Simulation summary

## amorphous Ga-Zn-O with Ga:Zn = 1:5, Ga atom (bonded to 4 O; 2.92 Å from the defect) at interstitial H (charge +1; as a hydroxyl; nearest metals Zn at 2.3 Å, Zn at 2.3 Å, Zn at 2.4 Å, Zn at 2.6 Å and Zn at 2.9 Å)
HSE06 on r2SCAN geometries results
remark: such values missed their lab check; a learned potential made the glass
quadrupole interaction constant C_Q of the ⁷¹Ga nucleus: 15.8 MHz

## amorphous In-Ga-Zn-O (In:Ga:Zn = 3:1:2), 11 O atoms (those within 4 Å of the defect) at an O vacancy (charge 0; the missing O was bonded to 3 In and 1 Ga; nearest metals In at 1.5 Å, Ga at 1.8 Å, In at 2.3 Å, In at 2.4 Å and Zn at 3.0 Å)
DFT (r2SCAN) results
remark: not checked against measurements; a learned potential made the glass; it may ionize in a larger cell
initial-state ⟨E_B(defect) − E_B(no defect)⟩ for the O 1s level of the same atoms: 0.11 eV

## ordered Hf0.5Zr0.5O2 (Pc, monoclinic), Vac_O–W_Hf complex, polar orthorhombic phase, Hf and Zr in alternate (001) planes, charge +3, spin 1/2, on the O site with 2 Hf and 2 Zr at a mean 2.19 Å, about C1 symmetry, nucleus: O with 1 W at 2.07 Å, 1 Hf at 2.23 Å and 2 Zr at 2.26 to 2.52 Å, 2.07 Å from the atom with the most spin
hybrid DFT (HSE06) results
¹⁷O Fermi contact term: -1.09 MHz
¹⁷O dipolar hyperfine coupling T (A∥ = a_iso + 2T): -7.24 MHz
nuclear quadrupole coupling constant of ¹⁷O: 1.45 MHz
quadrupole asymmetry parameter: 0.87
atomic spin population (Voronoi partitioning): 0.058 electrons
PAW-sphere p spin population of the atom: 0.021 electrons

## reaction Al(iPr-amd)Cl* → Al(iPr-amd)* + Cl* on Al/Cu-terminated θ-CuAl2(101), iPr-amd: N,N'-diisopropylacetamidinate
rev-vdW-DF2 results
Al-Cl separation at the saddle point for the dissociating bond: 3.11 Å
modulus of the imaginary harmonic frequency of the transition structure on a rigid slab: 59 1/cm
Bader charge on the adsorbate in the transition state (net): 0.16 e
E_ZPE(TS) − E_ZPE(IS): 0.00 eV

## complexation equilibrium [Ge(H2O)4]²⁺ + C3H2O4²⁻ ⇌ [Ge(C3H2O4)(H2O)] + 3 H2O in water, ligand, in any protonation state: malonate
ωB97M-V/C-PCM//B3LYP-D4 with no outer waters results
remark: the same calculation in ωB97M-V/SMD missed its lab check
common logarithm of the equilibrium binding constant at 25 °C: 39.8

## antipolar o-ZrO2 (Pbca) with Ti substituted at 12.5% of the cation sites, epitaxial constraint: polar phase (111), biaxial strain +2%, orientation of lowest energy for this phase, 1 SQS, Zr28Ti4O64
r2SCAN+rVV10 results
volume per cation: 33.81 Å3
mean of the two in-plane normal stresses (positive in tension): 8.2 GPa

## MgZnO2 (Pmc21), W on Mg's site, an ordered alloy
DD-RSH-CAM results
nearest-neighbor W-O distance (charge state +1): 1.92 Å
W displacement from the ideal lattice site, charge state +1: 0.34 Å
nearest-neighbor W-O distance (charge state 0): 1.79 Å
W displacement from the ideal lattice site, charge state 0: 0.39 Å

## bare Cu(100) surface, ordered monolayer of the carboxylic acid C12H25NO2 (R-COOH → RCOO* + ½ H2, R = 11-aminoundecyl)
r2SCAN+rVV10 on rev-vdW-DF2 geometries results
remark: this kind of calculation missed its lab check
surface coverage that minimizes the energy per molecule (out of 3.94, 4.51 and 5.26): 5.26 molecules/nm²

## elementary step SiHCl3* → SiCl3* + H* on the Si-terminated (111) surface of NiSi2 at a preadsorbed Si coverage of 15.6 nm⁻², cell cross-section 1.15 nm^2
harmonic transition-state theory on RPBE//rev-vdW-DF2 results
remark: may be too fast, as any rise to the separated fragments isn't counted
log10 of the reactive sticking coefficient at 300 °C: -14.1

## gaseous P(NH2)(NHtBu)2, name: aminobis(tert-butylamino)phosphine
binary-encounter-Bethe (BEB) theory on Hartree-Fock orbitals with an ωB97M-V threshold results
remark: not checked against measurements
Maxwellian electron-impact ionization rate coefficient at T_e = 2 eV: 8.6e-16 m³/s
Maxwellian electron-impact ionization rate coefficient at T_e = 3 eV: 6.1e-15 m³/s
Maxwellian electron-impact ionization rate coefficient at T_e = 5 eV: 3.8e-14 m³/s
Maxwellian electron-impact ionization rate coefficient at T_e = 10 eV: 2e-13 m³/s

## amorphous Ga-Zn oxide (Ga:Zn = 1:2), Ga atom (neighbours O at 1.82, 1.85 and 1.89 Å; H at 1.60 Å; nearest metal Zn at 3.01 Å; 1.6 Å from the defect) at an O vacancy holding one H (charge 0; as H on metal; the missing O was bonded to 3 Ga; nearest metals Ga at 1.7 Å, Ga at 1.9 Å, Ga at 2.3 Å, Zn at 3.4 Å and Zn at 3.7 Å)
HSE06 on r2SCAN geometries results
remark: a learned potential made the glass; it may ionize in a larger cell; this form is never the stable one in HSE06
s-projected atomic spin population (PAW sphere): 0.003 electrons
atomic p spin population (PAW sphere): 0.013 electrons
net spin of d character in the atom's projector augmented-wave sphere: 0.005 electrons

## Hf0.5Zr0.5O2, polar orthorhombic Pca21 structure, O sublattice 1.56% vacant with no charge compensation, epitaxial constraint: polar phase (111), biaxial strain -2%, orientation of lowest energy for this phase, 1 SQS, Hf16Zr16O63
DFT (r2SCAN) results
remark: not checked against measurements
relative energy (polar Pca2_1 film = 0): -0.3 meV per formula unit

## Ni(PF3)4* → Ni(PF3)3* + PF3* on the (110) face of NiAl, Al/Ni-terminated, with 1.8 CH3CH(CH2)CH3 nm⁻² preadsorbed, cell cross-section 1.64 nm^2
r2SCAN+rVV10//rev-vdW-DF2 results
remark: the same calculation in rev-vdW-DF2 missed its lab check on clean surfaces' barriers; only an estimate, as no saddle converged
forward activation barrier from the adsorbed reactant: 1.57 eV
TS energy vs. gas-phase reactant: 0.84 eV
E_TS(covered) − E_TS(clean), both relative to the gas phase: -0.17 eV

## fluorinated m-ZrO2(-111), F areal density 18.0 × 10¹⁴ cm⁻², ligand transfer F* + AlCl(CH3)2 → Cl* + AlF(CH3)2, which hands Cl to a top Zr atom (originally bonded to 5 F and 3 O; already with 2 Cl in place of as many F), 1.33 nm^2 surface supercell
HSE06-D3(BJ)//r2SCAN+rVV10 results
remark: r2SCAN+rVV10 missed its lab check on barriers; a more strongly bound state lies off this path; the ligand ends on another atom; the starting surface has a lower form; the surface is metastable, as it has a lower form
overall barrier including desorption (largest rise from any state to a later one): 1.55 eV

## InN, La_In center, neutral charge state
DFT (PBEsol) results
remark: the host's gap nearly or wholly closes in this functional
on-site IFC of La (softest axis): 11.8 eV/Å²
La self-force constant in the principal direction of intermediate stiffness: 13.6 eV/Å²
on-site force constant of La along the stiffest direction: 13.6 eV/Å²

## Si2CN4 (Aea2, orthorhombic), Ru_i center
hybrid DFT (HSE06) results
nearest-neighbor Ru-C distance (charge state -3): 1.99 Å
nearest-neighbor Ru-C distance (charge state -4): 1.96 Å

## 4H-SiC, Be_Si–B_Si complex, 4H polytype, charge 0, spin 1/2, on the hexagonal site of Si and the hexagonal site of Si, about C1 symmetry, nucleus: Si with 4 C at 1.86 to 1.90 Å, 1.86 Å from the atom with the most spin
PBEsol on HSE06 geometries results
remark: the cell is far too small for this state; the isotropic part lacks core polarization
isotropic ²⁹Si hyperfine parameter A_iso: 4.72 MHz
²⁹Si dipolar hyperfine coupling T (A∥ = a_iso + 2T): -0.16 MHz

## B4C (Cm, monoclinic), Cl_C center, Wyckoff 2a site, 4-fold coordinated by B, mean neighbour distance 1.56 Å
DFT (r2SCAN) results
remark: a lower state may be missing
unpaired electron count at charge +1: 0.0

## Re monomer on monolayer WS2
r2SCAN+rVV10 results
remark: this method missed its lab check on metal adatoms; the adatom is metastable, as it's lower once it enters or rearranges the surface
E_ads (vs. isolated atom, negative = bound): -1.143 eV

## amorphous In-Ga-Zn-O (In:Ga:Zn = 1:1:2), Ga atom (bonded to 4 O; 3.18 Å from the defect) at two interstitial H from a split H2 (charge 0; as one H on metal and a hydroxyl; the metals nearest to either H are Zn at 1.6 Å, Zn at 2.5 Å, In at 2.6 Å, In at 2.6 Å and In at 2.8 Å)
DFT (r2SCAN) results
remark: such values missed their lab check; a learned potential made the glass
quadrupole interaction constant C_Q of the ⁷¹Ga nucleus: 22.7 MHz
η (EFG): 0.42

## rhombohedral perovskite LaAlO3, O-vacancy-assisted migration of O-site F, path: the lowest for long-range travel, charge +3
DFT (PBEsol) results
remark: rough, as the host's stress is far from linear; the pair may not be bound; a rival form or path lies close; an unconfirmed saddle; not checked against measurements
migration volume (positive if pressure raises the barrier): 4.6 Å3
strain derivative of the migration barrier for biaxial strain in the (001) plane (tensile positive): -70 meV/%
(∂E_m/∂ε)_min over orientations, uniaxial stress along [100], tension positive: -45 meV/%
largest (most positive) strain coefficient of the migration energy among orientations, under uniaxial tension along [100]: 13 meV/%

## amorphous In-Ga-Zn oxide (In:Ga:Zn = 4:1:1), O atom (bonded to 3 In and 1 Zn at 1.94 to 2.22 Å), defect-free, quenched sample 5
r2SCAN with semicore states results
remark: such values missed their lab check; a learned potential made the glass; the sign means little, as η is near 1
oxygen-17 quadrupolar coupling C_Q: 1.36 MHz

## HfO2:Gd (Pca2₁, 12.5% cation-site substitution, 3.12% of O sites vacant for charge balance), epitaxial constraint: polar phase (111), biaxial strain +2%, orientation of lowest energy for this phase, 1 SQS, Hf28Gd4O62
r2SCAN+rVV10 results
remark: not checked against measurements
pseudocubic lattice parameter, shortest axis: 5.114 Å
length of the middle pseudocubic axis: 5.144 Å
longest pseudocubic lattice constant: 5.286 Å

## gaseous ZrCl(OH)3, name: chlorotrihydroxozirconium
G0W0@ωB97X-D3(BJ)//ωB97X-D3(BJ) results
remark: not checked against measurements
vertical ionization energy from occupied level 1 (counted from the HOMO, degenerate levels as one): 11.2 eV
vertical ionization energy from occupied level 2 (counted from the HOMO, degenerate levels as one): 11.7 eV
vertical ionization energy from occupied level 3 (counted from the HOMO, degenerate levels as one): 11.9 eV
vertical ionization energy from occupied level 4 (counted from the HOMO, degenerate levels as one): 12.2 eV
vertical ionization energy from occupied level 5 (counted from the HOMO, degenerate levels as one): 12.6 eV
vertical ionization energy from occupied level 6 (counted from the HOMO, degenerate levels as one): 12.9 eV

## Si, F_i–Zn_Si complex, total magnetic moment 1 μB for q = 0 and 0 μB for q = -1
DFT (r2SCAN) results
remark: the carrier changes its orbital on the way; from an extrapolated curve; such barriers missed their lab check, and real ones can be far lower
classical activation energy for electron capture at charge 0, from the CC diagram: 0.24 eV
ΔE_b for e⁻ capture (Marcus), initial charge state 0: 0.34 eV
non-radiative hole-capture barrier by Marcus theory, starting from charge state -1: 0.04 eV

## GaN, Si_Ga–Mn_Ga complex, charge +1, spin 2, about Cs symmetry, nucleus: Ga with 4 N at 1.93 to 1.95 Å, 3.23 Å from the atom with the most spin, mean of 2 alike
r2SCAN on HSE06 geometries results
nuclear quadrupole coupling constant (NQCC) of gallium-69: -2.41 MHz
atomic spin population (Voronoi partitioning): 0.014 electrons

## breaking of the Si-Ge bond in a cluster model of SiGe, SiH2(GeH3)-GeH3, on reaction with HF2⁻ in the aqueous phase, etchant 1 mol dm⁻³, 1 additional explicit solvent water, associative mechanism
ωB97M-V/SMD//B3LYP-D4 results
remark: this method missed its lab check; with so few waters the separated reactants lie too high, so the etchant seems too reactive
electronic energy change on forming the reactant complex from the isolated reactants: -15.3 kJ mol⁻¹
E_el(TS1, Si-F formation) − E_el(separated reactants): 14.3 kJ mol⁻¹
ΔE_elec of the intermediate (adduct) vs. separated reactants: 1.7 kJ mol⁻¹
TS2 electronic energy referenced to the free reactants (Si-Ge bond-breaking step involving 2 H transfers): 64.1 kJ mol⁻¹
electronic energy of the product complex relative to the isolated reactants: -105.5 kJ mol⁻¹

## rutile TiO2 (P4_2/mnm, tetragonal), Fe_Ti center, total magnetic moment 4 μB for q = 0 and 5 μB for q = -1
DFT (r2SCAN) results
remark: depends on the cell's size; such energies were too low in their lab check
vertical transition energy for radiative electron capture, initial charge state 0: 0.49 eV

## amorphous In-Ga-Zn-O (In:Ga:Zn = 1:3:2), O atom (neighbours Ga at 1.87 Å (which has 4 O), Ga at 1.95 Å (5 O), Zn at 1.96 Å (4 O)), melt-quench model no. 6, without defects, 1 eV smearing, energy calibration from the experimental ZnO peak position
r2SCAN with half a core hole results
remark: such values missed their lab check; a learned potential made the glass
photon energy at which the O K-edge absorption cross section first reaches 0.25 Mb: 532.44 eV
centre of gravity of the oxygen K-edge X-ray absorption spectrum over 528–548 eV: 538.76 eV
position of the 1st of 3 absorption peaks at the O K edge: 535.0 eV
hν at the 2nd of 3 O K-edge absorption maxima: 537.1 eV
hν at O K-edge XAS peak 3 of 3: 539.5 eV

## amorphous In-Ga-O with In:Ga = 1:2, O atom (bonded to 2 In and 1 Ga; 2.18 Å from the defect) at an O vacancy with two H 3.5 and 4.1 Å away (charge 0; as two H on metals; the missing O was bonded to 1 In and 2 Ga; the metals nearest to the vacant site are Ga at 2.0 Å, In at 2.0 Å, Ga at 2.3 Å, In at 3.0 Å and In at 3.5 Å)
DFT (r2SCAN) results
remark: not checked against measurements; a learned potential made the glass; with the core hole its sign may differ
initial-state O 1s core-level shift (CLS) from the mean O binding energy in the defect-free film: 0.06 eV
defect-induced initial-state shift in the O 1s binding energy of the same atom: 0.39 eV

## reactant complex of the gas-phase abstraction Rh(Me-amd)(CO)2 + CH3 → Rh(CH3NC(CH2)NCH3)(CO)2 + CH4, doublet; Me-amd: N,N'-dimethylacetamidinate
ωB97X-D3(BJ) results
scissile C–H bond distance: 1.10 Å
C-H Mayer bond order (bond broken by the reaction): 0.93
d(C–H) for the bond formed by the reaction: 2.84 Å
carbon-hydrogen bond order from Mayer analysis for the bond that the reaction forms: 0.03

## zinc-blende ZnSe (F-43m), Se on Zn's site, net spin 0 μB at charge +2 and 1 μB at charge +1
DFT (r2SCAN) results
remark: a lower electronic state was found; one charge would lose its carrier to a band; such energies were too low in their lab check
vertical transition energy for radiative electron capture, initial charge state +2: 1.11 eV
E_opt (vertical), hole photoionization to the valence band from charge +2: 0.77 eV